Simulation summary

SCAN gives ordered K₀.₅Na₀.₅LaTi₂O₆ (space group Imm2) (remark: doubtful) a direction-averaged hole mass mh (harmonic mean) of 1.260 m0.